PBEsol ΔSCF on r2SCAN+rVV10 geometries predicts that a C atom (in C2H5N; bonded to 3 H and N) of the adsorbed product of the step NMe2* → MeN=CH2* + H* (earlier: NMe2 is adsorbed alone) on clean Cu(111) (surface concentration Γ = 1.14 nm⁻²) (remark: its lab check passed, but had no case like this; the product may have lower forms) has a core-level C 1s binding energy (from the Fermi level, calibrated to one measured line) of 285.85 eV. TASK on r2SCAN geometries gives wurtzite CdS, space group P6₃mc (No. 186), doped with Ga at 1.39% of the Cd sites (2.8×10^20 cm^-3) (neutral dopants in a periodic supercell, lattice constants fixed at the undoped r2SCAN+rVV10 values, without SOC) (remark: not checked against measurements) a band velocity relative to the undoped band's (corrected for the array's band folding, at the Fermi surface) of 0.97, a spectral weight kept by the unfolded band (at the Fermi surface) of 89 %, a share of the band on Ga (at the Fermi surface) of 5.9 % and a share of the band on the replaced atom before doping (at the Fermi surface) of 0.7 %. LAK on r2SCAN geometries predicts that an H atom (neighbours In at 1.83 Å (which has 4 O), In at 2.03 Å (5 O); nearest O at 2.48 and 2.51 Å) at interstitial H (charge -1; as H on metal; nearest metals In at 1.8 Å, In at 2.0 Å, Zn at 2.4 Å, Zn at 2.7 Å and In at 3.2 Å) in amorphous multicomponent oxide with In, Ga and Zn cations in a mole ratio of 2:1:2 (remark: such values missed their lab check, which had only other elements; a learned potential made the glass; usually not the lowest form at this charge) has a quadrupole coupling C_Q of ²H of 0.043 MHz and a field-gradient asymmetry η of 0.74. ωB97X-D3(BJ) predicts that the gas-phase protolysis AlH(CH3)(NH2) + NH3 → AlH(NH2)2 + CH4 has an activation entropy at 298 K and 1 bar (from separated reactants, singlet path) of -141.5 J/(mol K) and a zero-point contribution to the activation enthalpy (from separated reactants, singlet path) of -3.7 kJ/mol. TASK predicts that an O vacancy near the interface of amorphous Al2O3 on SnO(001) (4.9 Å into the amorphous Al2O3 from interface 2, at a site bonded to 3 Al) (remark: one site in one model; a lower structure may be missing; the same calculation in HSE06 missed its lab check) has an effective correlation energy U (charge +1) of -0.58 eV. r2SCAN ΔSCF predicts that a Zn atom (neighbours O at 1.92, 1.93, 1.98 and 2.08 Å; nearest metal Ga at 2.84 Å) in amorphous In-Ga-Zn oxide (In:Ga:Zn = 2:3:1) (defect-free, quenched sample 6) (remark: not checked against measurements; a learned potential made the glass) has a core-level Zn 2p binding-energy shift (relative to its element's mean in the defect-free film) of 0.16 eV. r2SCAN gives an O atom (bonded to 1 In and 2 Ga; 3.78 Å from the defect) at interstitial H (charge -1; as H on metal; nearest metals Ga at 1.5 Å, Ga at 2.6 Å, Ga at 2.7 Å, In at 2.8 Å and Ga at 3.1 Å) in a-InGaO (In:Ga = 1:5) (remark: not checked against measurements; a learned potential made the glass; usually not the lowest form at this charge; includes a lasting rearrangement of the glass; without the cell's charged background, about 0.2 eV higher per unit of positive charge; with the core hole its sign may differ) an initial-state O 1s binding-energy shift (relative to its element's mean in the defect-free film) of -0.20 eV and an initial-state O 1s binding-energy shift (relative to the same atom without the defect) of 0.04 eV. r2SCAN+rVV10 gives F$_{2}$ on fluorinated r-SnO$_{2}$(110) with terminal and bridging F densities of 4.7 and 4.7 nm⁻² (undissociated, 0.78 molecules/nm²) a shortest nonbonded distance from adsorbate F to surface Sn of 3.49 Å and a largest change in F-F bond length on adsorption of 0.005 Å. LAK on r2SCAN geometries gives an O atom (bonded to 2 In, 1 Ga and 1 Zn; to 1 In, 1 Ga and 1 Zn without the defect; 3.78 Å from the defect) at an O vacancy holding one H (charge -1; as H on metal; the missing O was bonded to 1 In and 2 Ga; nearest metals In at 1.7 Å, Ga at 1.9 Å, Ga at 1.9 Å, Ga at 3.2 Å and Ga at 3.6 Å) in amorphous multicomponent oxide with In, Ga and Zn cations in a mole ratio of 1:4:1 (remark: such values missed their lab check; a learned potential made the glass; metals trap two of the electrons, and in HSE06 such forms are almost never as stable as charge +1) a quadrupole coupling C_Q of ¹⁷O of -2.94 MHz. HSE06 gives a $\mathrm{Ta_{Al}}$ center in ordered Ga$_{0.25}$Al$_{0.75}$P (space group P-43m, cubic) (ordered alloy) an emission width at 300 K (hole capture at charge 0) of 0.22 eV. r2SCAN gives Ga migration by the vacancy mechanism in cubic Y2O3 (space group Ia-3) (path: the lowest for long-range travel, on Y's site, paired with a vacancy of Y, charge -3) (remark: a rival form or path lies close; not checked against measurements) a migration volume (positive if pressure raises the barrier) of 8.8 Å³, a slope of the migration barrier with tensile biaxial strain in the (001) plane (minimum over orientations) of -151 meV/%, a slope of the migration barrier with tensile biaxial strain in the (001) plane (maximum over orientations) of 53 meV/%, a slope of the migration barrier with tensile strain under uniaxial stress along [110] (minimum over orientations) of -83 meV/% and a slope of the migration barrier with tensile strain under uniaxial stress along [110] (maximum over orientations) of 126 meV/%. HSE06 ΔSCF on r2SCAN geometries gives a hydroxyl's O at interstitial H (charge +1) in amorphous multicomponent oxide with In, Ga and Zn cations in a mole ratio of 1:2:1 (remark: a learned potential made the glass; without the cell's charged background, about 0.2 eV higher per unit of positive charge; some sites include a lasting rearrangement of the glass) a core-level O 1s binding-energy shift (relative to its element's mean in the defect-free film, mean over 32 sites) of 1.51 eV, a core-level O 1s binding-energy shift (relative to its element's mean in the defect-free film, lowest of 32 sites) of 0.75 eV, a core-level O 1s binding-energy shift (relative to its element's mean in the defect-free film, highest of 32 sites) of 2.39 eV, a core-level O 1s binding-energy shift (relative to its element's mean in the defect-free film, mean over the 8 sites where it's bonded to 2 Ga) of 1.82 eV, a core-level O 1s binding-energy shift (relative to its element's mean in the defect-free film, mean over the 5 sites where it's bonded to 1 Ga and 1 Zn) of 1.46 eV and a core-level O 1s binding-energy shift (relative to its element's mean in the defect-free film, mean over the 3 sites where it's bonded to 2 In and 1 Zn) of 1.35 eV. r2SCAN+rVV10//rev-vdW-DF2 predicts that SiBrCl$_{3}$* → SiBrCl$_{2}$* + Cl* on the Si/Ti-terminated C54-TiSi$_{2}$(131) surface (lattice parameters a < b < c) (remark: not checked against measurements) has a reaction energy (each species adsorbed separately) of -2.52 eV. HSE06 gives Ga on Si's site next to Sn on Si's site in alpha-quartz SiO2 (space group P3221) (charge 0, spin 1/2, about C1 symmetry, nucleus: Si with 4 O at 1.60 to 1.62 Å, 4.68 Å from the atom with the most spin) (remark: the isotropic part lacks core polarization) a principal ²⁹Si hyperfine value (smallest in size) of 0.42 MHz, a principal ²⁹Si hyperfine value (middle in size) of 0.74 MHz and a principal ²⁹Si hyperfine value (largest in size) of 0.78 MHz. RPBE predicts that diffusion of the pair of substitutional Zr and a vacancy on Ru sites along the Σ3 (111)[1-10] symmetric tilt grain boundary in CsCl-type RuAl (remark: not checked against measurements; the defect's lowest form includes an antisite, and might come apart) has a segregation energy from the same defect in bulk RuAl (negative if bound) of -1.29 eV. r2SCAN+rVV10 predicts that the band of the antisymmetric Si-N stretch of NH2 bonded to two Si (one mode per cell) at the reacting site after the step N-H* + MoF6 → N-MoF5* + HF on NH$_{2}$/NH-terminated β-Si$_{3}$N$_{4}$(0001) (6.0 NH$_{2}$ nm⁻², 6.0 NH nm⁻²) (1.5 nm² per periodic cell) (remark: other bonds also changed, which the equation doesn't show; the product may have lower forms) has a mean length of the stretching bonds of 1.825 Å and a Cartesian force constant between the bond's two atoms (along the bond) of 9.8 eV/Å². r2SCAN predicts that B on Al's site next to Sc on Al's site in wurtzite AlN (space group P63mc) (charge 0, C1 symmetry) has a mean distance from B to 3 N neighbours (for the defect's B) of 1.655 Å and a net spin moment of 0 μB. HSE06 predicts that the $\mathrm{Ge_{Si}}$–$\mathrm{Te_{Si}}$ pair in elemental silicon (charge +1, spin 1/2, about C3v symmetry, nucleus: Si with 4 Si at 2.36 Å, 4.47 Å from the atom with the most spin, mean of 3 alike) (remark: probably depends on the cell's size; sensitive to the k-mesh) has a net spin on the atom (in its Voronoi cell) of 0.002 electrons and a net s spin on the atom (in its PAW sphere) of 0.002 electrons. r2SCAN predicts that a $\mathrm{Co_{Si}}$ center in 3C-carborundum (N↑ − N↓ equivalent to 4 μB at q = -1 and 3 μB at q = -2) (remark: the spin is unsure; such values missed their lab check) has an emission width at 0 K (hole capture at charge -2) of 0.33 eV. ωB97M-V/SMD//B3LYP-D4 predicts that hydrolysis of the Zr–O bond in the ZrO$_{2}$ cluster model Zr(OH)$_{3}$-OZr(OH)$_{3}$ by H2O in aqueous solution (hydrolytic cleavage in neat water with 3 additional explicit waters) (remark: this method missed its lab check; includes the metal's uptake of water; the metal may hold too few waters; forms with a further bridge, which can be much lower, were left out) has a Gibbs energy of the reactant complex relative to the separated reactants (25 °C) of -88.5 kJ/mol, a Gibbs energy of the transition state relative to the separated reactants (Zr-O breaks, 25 °C) of -35.6 kJ/mol and a Gibbs energy of the product complex relative to the separated reactants (25 °C) of -45.8 kJ/mol. RPBE//r2SCAN+rVV10 gives the reaction C2H5* → H* + C2H4(g) (β-hydride elimination; the group's β H atom goes to a surface As atom that is bonded to its site) at two atoms of one trimer (As-C2H5 and bare As) on otherwise clean GaAs(111)B-2×2 (in-plane supercell area 1.66 nm²) (remark: not checked against measurements; a higher saddle may lie on the way; other bonds change too; the forward barrier counts from a state in which a bond has already changed; the saddle covers only part of the step; the surface rearranged as it relaxed) an activation barrier (from the start of the path) of 1.57 eV and a reverse barrier (from the adsorbed products) of 0.60 eV. r2SCAN gives the antipolar Pbca phase of Hf$_{0.25}$Zr$_{0.75}$O$_{2}$ with Ba substituted on 6.25% of the cation sites and 3.12% of the O sites vacant for charge compensation (relaxed lattice parameters and positions (zero stress), one Zr$_{23}$Hf$_{7}$Ba$_{2}$O$_{62}$ SQS, no configurational averaging) (remark: not checked against measurements) an energy relative to the polar Pca21 phase of -21.0 meV per formula unit. transition-state theory on r2SCAN+rVV10 gives the reaction Si-N + HBr → Si-Br + H-N of one molecule with one Si-N bond in SiOCN glass (H atomic fraction 11%, model stoichiometry Si$_{40}$O$_{40}$N$_{18}$C$_{10}$H$_{14}$) (one typical site, d(Si–N) = 1.78 Å, ∠Si–N–Si = 109° and 126° to this bond, attacked Si coordination 1 O + 2 N + 1 C, leaving N coordination 3 Si) (remark: not checked against measurements; the glass is a bond-switching model; may be several orders of magnitude too high; the attacked bond doesn't fully break; no tunnelling or back reaction) a log10 of the rate constant in s⁻¹ (once the molecule is beside the bond, 25 °C) of -20.1 and a log10 of the rate per bond in s⁻¹ (in equilibrium with the gas at 1 bar, 25 °C) of -20.1. rev-vdW-DF2//r2SCAN+rVV10 gives the reaction Ga* + 3 F* + HI(g) → GaF2I(g) + HF(g) at the added Ga atom (originally bonded to 6 F) on GaF$_{3}$(01-12) with an extra GaF$_{3}$ formula unit (2.01 nm² slab cell) (remark: r2SCAN+rVV10 missed its lab check on which materials etch) an overall reaction energy per atom removed of 1.52 eV.